DFT results

WGeSi [I4mm], neutral Si vacancy, 27-atom cell by DFT (LDA) => density of states within about 0.4 eV of the Fermi energy 0.355 states/eV per atom